With DD-PBE0 on HSE06 geometries, we obtain for a C atom occupying a N lattice site adjacent to a S atom occupying a N lattice site in 2H-aluminum nitride (charge +1, spin 1/2, about Cs symmetry, nucleus: S with 4 Al at 2.21 to 2.30 Å, part of the defect, 2.96 Å from the atom with the most spin) a quadrupole coupling eQVzz/h of ³³S of -4.04 MHz and a net spin on the atom (in its Voronoi cell) of 0.074 electrons.

Calculations on S on Si's site next to interstitial H in diamond cubic Si (Fd-3m) (charge 0, spin 1/2, about C3v symmetry, nucleus: S with 3 Si at 2.33 to 2.34 Å, part of the defect, 2.33 Å from the atom with the most spin) with HSE06 hybrid DFT (remark: the cell is far too small for this state) yield a quadrupole coupling eQVzz/h of ³³S of 24.2 MHz, a field-gradient asymmetry η of 0.00, a net spin on the atom (in its Voronoi cell) of 0.043 electrons, a net s spin on the atom (in its PAW sphere) of 0.030 electrons, a net p spin on the atom (in its PAW sphere) of -0.003 electrons and a net d spin on the atom (in its PAW sphere) of 0.003 electrons.

With r2SCAN on HSE06 geometries, we obtain for In on Hf's site next to S on O's site in monoclinic HfO2 (P21/c) (charge 0, spin 1/2, on the O site with 3 Hf at a mean 2.08 Å, about C1 symmetry, nucleus: S with 1 In at 2.36 Å, 2 O at 2.36 to 2.62 Å and 3 Hf at 2.46 to 2.84 Å, part of the defect and with the most spin) (remark: this charge is never the stable one) a quadrupole coupling eQVzz/h of ³³S of -27.3 MHz and a net spin on the atom (in its Voronoi cell) of 0.464 electrons.

Calculations on a Fe atom occupying a Ga lattice site adjacent to a S atom occupying an O lattice site in monoclinic gallium(III) oxide (charge +2, spin 5/2, on the O site with 3 Ga at a mean 1.91 Å and the Ga site with 6 O at a mean 2.00 Å, about C1 symmetry, nucleus: S with 1 O at 1.67 Å, 2 Ga at 2.25 to 2.37 Å and 1 Fe at 2.63 Å, part of the defect, 2.63 Å from the atom with the most spin) with PBEsol on HSE06 geometries yield a quadrupole coupling eQVzz/h of ³³S of -51.8 MHz and a net spin on the atom (in its Voronoi cell) of 0.086 electrons.

With r2SCAN on HSE06 geometries, we obtain for substitutional S adjacent to interstitial H in cubic diamond (carbon) (charge 0, spin 1/2, about Cs symmetry, nucleus: S with 1 H at 1.28 Å and 4 C at 1.71 to 1.78 Å, part of the defect and with the most spin) a quadrupole coupling eQVzz/h of ³³S of -8.98 MHz and a net spin on the atom (in its Voronoi cell) of 0.303 electrons.

Calculations on a S atom occupying a C lattice site adjacent to a Si vacancy in 4H-silicon carbide (P6₃mc) (4H polytype, charge 0, spin 1, on the hexagonal site of C and the hexagonal site of Si, about Cs symmetry, nucleus: S with 3 Si at 2.16 to 2.17 Å, part of the defect, 3.04 Å from the atom with the most spin) with HSE06 hybrid DFT yield a quadrupole coupling eQVzz/h of ³³S of 11.8 MHz, a field-gradient asymmetry η of 0.05, a net spin on the atom (in its Voronoi cell) of 0.023 electrons, a net s spin on the atom (in its PAW sphere) of -0.003 electrons, a net p spin on the atom (in its PAW sphere) of 0.004 electrons and a net d spin on the atom (in its PAW sphere) of 0.005 electrons.

With DD-PBE0 on HSE06 geometries, we obtain for O on N's site next to S on N's site in BN (F-43m) (charge +1, spin 1/2, about Cs symmetry, nucleus: S with 4 B at 1.70 to 1.79 Å, part of the defect, 1.7 Å from the atom with the most spin) (remark: this charge is never the stable one) a quadrupole coupling eQVzz/h of ³³S of -1.49 MHz and a net spin on the atom (in its Voronoi cell) of 0.060 electrons.

With DD-PBE0 on HSE06 geometries, we obtain for a N atom occupying an O lattice site adjacent to a S atom occupying an O lattice site in α-quartz silicon dioxide (P3₂21) (charge 0, spin 1/2, about C1 symmetry, nucleus: S with 2 Si at 2.09 Å, part of the defect, 2.78 Å from the atom with the most spin) a quadrupole coupling eQVzz/h of ³³S of -17.8 MHz and a net spin on the atom (in its Voronoi cell) of 0.116 electrons.

With PBEsol on HSE06 geometries, we obtain for substitutional B adjacent to substitutional S in diamond-cubic germanium (at the measured lattice, charge 0, spin 1/2, about Cs symmetry, nucleus: S with 1 B at 2.01 Å and 2 Ge at 2.46 Å, part of the defect, 2.96 Å from the atom with the most spin) a quadrupole coupling eQVzz/h of ³³S of 15.0 MHz and a net spin on the atom (in its Voronoi cell) of 0.083 electrons.